Calculated properties

Compound & Case & Functional & Remark & Quadrupole coupling C_Q of ¹⁷O [MHz] \\
\hline
low-density amorphous InGaZnO$_{4}$ (5.24 g/cm³) & O atom (bonded to 3 In and 1 Zn; to 2 In and 1 Zn without the defect; 3.29 Å from the defect) at interstitial H (charge -1; as H on metal; nearest metals Zn at 1.6 Å, In at 2.0 Å, Ga at 2.9 Å, Ga at 3.1 Å and In at 3.3 Å) & HSE06 on r2SCAN geometries & such values missed their lab check; a learned potential made the glass; usually not the lowest form at this charge & -3.66 \\